DFT results

HSE06 on r2SCAN geometries gives an O atom (bonded to 2 In and 1 Zn; 3.64 Å from the defect) at interstitial H (charge +1; as a hydroxyl; nearest metals Ga at 2.3 Å, Zn at 2.5 Å, In at 2.6 Å, Ga at 2.8 Å and Zn at 3.4 Å) in low-density a-InGaZnO4 (ρ = 5.24 g/cm³) (remark: such values missed their lab check; a learned potential made the glass; includes a lasting rearrangement of the glass) a quadrupole coupling C_Q of ¹⁷O of 4.36 MHz. PW6B95-D3(BJ)//ωB97X-D3(BJ) predicts that the gas-phase reaction SiCl3(CH2CH2CH3) + SiH3OSiOSiH3 → SiCl(OSiH3)2(SiCl2(CH2CH2CH3)) (second reactant: a molecular model of a twofold Si, which is a silylene; surface modeled: silica) (remark: not checked against measurements) has a reaction enthalpy at 298 K of -147.2 kJ/mol. a collision-limit estimate on ωB97M-V//PBE0-D3(BJ) predicts that the gas-phase reaction ScCp2(SiH3) → ScCp2 + SiH3 (remark: not checked against measurements) has a log10 of an upper bound on the high-pressure rate constant in s⁻¹ (200 °C) of -8.7, a log10 of an upper bound on the high-pressure rate constant in s⁻¹ (300 °C) of -4.1 and a log10 of an upper bound on the high-pressure rate constant in s⁻¹ (400 °C) of -0.9. harmonic transition-state theory on r2SCAN+rVV10//rev-vdW-DF2 gives the dissociation of adsorbed N2H4 into 2 adsorbed NH2 on Ru(0001) at a Cp precoverage of 1.9 nm⁻² (cell cross-section 1.59 nm^2) (remark: the same calculation in rev-vdW-DF2 missed its lab check on clean surfaces' barriers; any barrier to entering the layer is left out) a log10 of the reaction probability per collision from the gas (300 °C, if the layer doesn't block it) of 0.0. HSE06-D3(BJ) on r2SCAN+rVV10 geometries gives one HF molecule on free-standing graphene with a six-atom hole (one ring) whose 6 rim atoms are replaced by N (remark: r2SCAN+rVV10 missed its lab check on the few such cases measured) an adsorption energy (in its physisorption well, negative if bound) of -0.500 eV. r2SCAN on r2SCAN+rVV10 geometries predicts that a surface Ru atom (bonded to H, 6 Al and 4 Ru, and to Si of the adsorbate; 0.1 Å above the adsorbate-free surface's top heavy atom; one of 2 alike) beside reacted SiH4 (split into SiH2 (on Ru) and 2 × H (on Ru)) on bare (110) face of RuAl (θ = 1.00 nm⁻²) (remark: other products may be lower) has a Bader charge of Ru (ground state) of -1.77 e and a Bader charge of Ru (with the core hole, counting its charge) of -1.64 e. CCSD(T)//ωB97X-D3(BJ) gives dissociative electron ionization of gaseous CF3CH2CF3 to CF3, rearranged CF3CH2⁺ and 2e⁻ (parent molecule: 1,1,1,3,3,3-hexafluoropropane) a thermochemical threshold energy at 0 K of 13.25 eV. DD-PBE0 on HSE06 geometries gives a substitutional palladium atom in diamond cubic Si (No. 227) (charge +1, spin 1/2, about C3v symmetry, nucleus: Si with 4 Si at 2.35 to 2.36 Å, 5.85 Å from the atom with the most spin, mean of 3 alike) a net spin on the atom (in its Voronoi cell) of 0.012 electrons. PBE0-D3(BJ) predicts that the gas-phase reaction RhCp(CO)(PEt3) → RhCp(PEt3) + CO has a Rh-C distance to the leaving ligand in the reactant of 1.808 Å, a total Wiberg-Mayer bond order to the leaving ligand of 1.20, a relaxed force constant of the bond that breaks of 391 N/m, a Bader charge on the leaving ligand in the reactant of -0.26 e and an electronic dissociation energy to unrelaxed fragments of 296 kJ/mol. B2GP-PLYP-D3(BJ)//ωB97X-D3(BJ) gives the gas-phase dissociative ionization e⁻ + AuMe(NH3) → AuMe + NH3⁺ + 2 e⁻ (remark: not checked against measurements) a thermochemical threshold energy at 0 K of 11.30 eV. LAK on r2SCAN geometries predicts that a Zn atom (neighbours O at 1.93, 2.01, 2.05 and 2.06 Å; H at 1.73 Å; nearest metal Zn at 2.97 Å; 1.73 Å from the defect) at interstitial H (charge 0; as H on metal; nearest metals Zn at 1.7 Å, Zn at 2.0 Å, Ga at 3.0 Å, Ga at 3.1 Å and Ga at 3.1 Å) in amorphous ternary oxide containing gallium and zinc in a mole ratio of 1 to 1 (remark: a learned potential made the glass; this form is never the stable one in HSE06) has a net s spin on the atom (in its PAW sphere) of -0.001 electrons, a net p spin on the atom (in its PAW sphere) of 0.002 electrons and a net d spin on the atom (in its PAW sphere) of 0.103 electrons. rev-vdW-DF2 predicts that an adlayer of CH3C on Al/Rh-terminated RhAl(110) (1.01 nm² cell) (remark: not checked against measurements; at best metastable in rev-vdW-DF2; a forced packing, past saturation) has a mean formation energy per adsorbate (11.9 per nm², against CH4(g) and H2(g)) of 3.32 eV. a collision-limit estimate on PBE0-D3(BJ) gives the gas-phase reaction [ZnEtCl]2 → 2 ZnEtCl (remark: not checked against measurements) a log10 of an upper bound on the high-pressure rate constant in s⁻¹ (200 °C) of 10.3, a log10 of an upper bound on the high-pressure rate constant in s⁻¹ (300 °C) of 11.7 and a log10 of an upper bound on the high-pressure rate constant in s⁻¹ (400 °C) of 12.7. GGA-PBEsol gives W on Hf's site in monoclinic HfO2 (P21/c) (charge +2) an on-site force constant of W (softest direction) of 35.2 eV/Å², an on-site force constant of W (intermediate direction) of 36.3 eV/Å² and an on-site force constant of W (stiffest direction) of 39.0 eV/Å². r2SCAN on r2SCAN+rVV10 geometries predicts that reacted GaMe3 (split into C2H6Ga (on Si and Ti) and CH3 (on Si and Ti)) on clean C54-TiSi2(001) (θ = 0.64 nm⁻²) (remark: the thin slab distorts; the surface is metastable, as it has a lower form; other products may be lower) has a work function with the adsorbate of 3.47 eV. GGA-PBEsol predicts that a single C adatom on Pd(111) has a distance to the nearest Pd atom (at its lowest site) of 1.86 Å, a height above the clean surface's outermost atom (at its lowest site) of 0.91 Å, a Bader charge (at its lowest site) of -0.21 e, a magnitude of its Hirshfeld spin moment (at its lowest site) of 0.00 μB and an energy in the hcp hollow less that in the fcc hollow of -0.015 eV. r2SCAN+rVV10 gives substitutional silicon on the selenium site in α-As2Se3 (Wyckoff position 4e, coordinated by 2 As at 2.43 Å on average) a unpaired electrons (charge +2) of 0.0, a unpaired electrons (charge +1) of 1, a unpaired electrons (charge 0) of 0.0, a unpaired electrons (charge -1) of 1, a unpaired electrons (charge -2) of 0.0 and a local moment on the Si atom (charge +1, in its PAW sphere) of 0.01 μB. r²SCAN predicts that an O atom (neighbours Ga at 1.95 Å (which has 6 O), In at 2.12 Å (5 O), Zn at 2.18 Å (5 O), In at 2.27 Å (5 O); 2.4 Å from the defect) at interstitial H (charge -1; as H on metal; nearest metals Zn at 1.8 Å, In at 1.8 Å, Ga at 2.5 Å, Ga at 3.1 Å and In at 3.2 Å) in amorphous indium gallium zinc oxide with an atomic ratio of In:Ga:Zn = 2:2:1 (remark: such values missed their lab check; a learned potential made the glass; usually not the lowest form at this charge) has a quadrupole coupling C_Q of ¹⁷O of -2.84 MHz and a field-gradient asymmetry η of 0.61. B2GP-PLYP-D3(BJ)//ωB97X-D3(BJ) predicts that the gas-phase dissociative ionization e⁻ + SiClBrI → SiClBr⁺ + I + 2 e⁻ (remark: not checked against measurements) has a thermochemical threshold energy at 0 K of 10.79 eV. r2SCAN+rVV10 gives single Ag atom on freestanding 1H-MoS2 monolayer with one S vacancy in the top S layer (as adsorbed, incident from above) (remark: this method missed its lab check) a height above the sheet's mid-plane of 2.11 Å. r²SCAN gives NiAl (No. 221) ([111] tensile test at a constant confining pressure of 4 GPa, other stresses relaxed, stress and strain measured from the hydrostatically compressed state) a strain enthalpy (at 1% tensile strain) of 1.2 meV/atom, a strain enthalpy (at 2.5% tensile strain) of 7.1 meV/atom, a strain enthalpy (at 5% tensile strain) of 26.2 meV/atom, a strain enthalpy (at 7.5% tensile strain) of 54.7 meV/atom, a strain enthalpy (at 10% tensile strain) of 90.1 meV/atom and a strain enthalpy (at 12.5% tensile strain) of 130.4 meV/atom. LDA predicts that tetragonal (P42/nmc) ZrO2 with Sr on 3.12% of the cation sites and compensating vacancies on 1.56% of the O sites (clamped to the polar phase's (111) plane at 0% biaxial strain, in its own lowest orientation, one quasi-random Zr31SrO63 cell) (remark: the same calculation in r2SCAN+rVV10 missed its lab check) has an energy relative to the polar Pca21 film of 4.0 meV per formula unit. GGA-PBEsol predicts that the band of the Si-Cl stretch of Cl bonded to Si (mixed with the skeletal bend at Si bonded to two C, Cl and O; one mode per cell) at the reacting site after the step O-H* + SiMe3Cl → O-SiMe2Cl* + CH4 on amorphous SiO2 surface with 4.1 OH groups per nm² (supercell cross-section 1.5 nm²) (remark: one small patch, and a learned potential made the glass; the product may have lower forms) has a mean length of the stretching bonds of 2.107 Å. ωB97M-V/SMD//B3LYP-D4 with no outer waters gives the aqueous conversion of [Co(SO4)(OH)(H2O)4]⁻ (octahedral, quartet, ligand bound by 1 sulfuryl O) to [Co(SO4)(OH)(H2O)3]⁻ (trigonal bipyramidal, quartet, ligand bound by 1 sulfuryl O) (balanced by liquid water; ligand, in any protonation state: sulfate) (remark: not checked against measurements) a standard Gibbs energy change at 25 °C of 3.1 kJ/mol. optB88-vdW//rev-vdW-DF2 gives CH2NCHC(CH2)O* → CH2C(O)CHNCH* + H* on Cu(111) (remark: the same calculation in rev-vdW-DF2 missed its lab check) an activation barrier from the adsorbed reactant of 1.38 eV. r2SCAN-D4//ωB97X-D3(BJ) gives the gas-phase dissociative ionization e⁻ + HfF4(OMe2) → HfF4⁺ + Me2O + 2 e⁻ (remark: not checked against measurements) a thermochemical threshold energy at 0 K of 14.61 eV. PBE0-D3(BJ) predicts that the gas-phase reaction BH2(NiPr2) → BH3 + iPrN=CMe2 (remark: not checked against measurements) has a reaction enthalpy at 298 K of 238.3 kJ/mol and a reaction entropy at 298 K and 1 bar of 176 J/(mol K). ωB97M-V//ωB97X-D3(BJ) predicts that the breakup of the free negative ion WFCl5⁻ into WFCl4 and Cl⁻ fragments (remark: not checked against measurements; far from the other functionals) has a dissociation energy at 0 K of 2.83 eV. rev-vdW-DF2 predicts that the reaction CH4* → CH3* + H* on Mo(110) precovered with 5.3 CH3 per nm² (1.12 nm² cell) (remark: this method missed its lab check on clean surfaces' barriers; the barrier may be too high, as the path starts above the reactants' lowest state) has an activation barrier from the adsorbed reactant of 1.06 eV, a reverse activation barrier from the separately adsorbed products of 1.03 eV, an energy of the transition state relative to the gas-phase reactant of 0.93 eV and an energy of the transition state less that on the clean surface, both relative to the gas of 0.37 eV. HSE predicts that an interstitial hydrogen atom in In3AlAs4 (No. 215) (alloy with an ordered atomic arrangement) (remark: a lower state may be missing) has a highest stable charge of 1 e and a lowest stable charge of -1 e. DD-RSH-CAM gives substitutional cobalt on the scandium site in ScAl7N8 (No. 8) (alloy with an ordered atomic arrangement) (remark: less sure for a partly filled d or f shell; this method missed its lab check) a transition level above valence band (+1/0) of 0.76 eV, a transition level below conduction band (+1/0) of 5.25 eV, a transition level above valence band (0/-1) of 2.71 eV and a transition level below conduction band (0/-1) of 3.30 eV. harmonic transition-state theory on r2SCAN+rVV10//rev-vdW-DF2 predicts that CH3N(C)CH2CN(CH3)CH3* → CH3N(C)CH2CN(CH2)CH3* + H* on Ni(111) (remark: the same calculation in rev-vdW-DF2 missed its lab check on barriers) has a log10 of the forward rate constant in s⁻¹ (200 °C) of 6.0, a log10 of the forward rate constant in s⁻¹ (300 °C) of 7.3, a log10 of the forward rate constant in s⁻¹ (400 °C) of 8.2 and a log10 of the backward rate constant in s⁻¹ (300 °C, per site at unit coverages) of 6.1.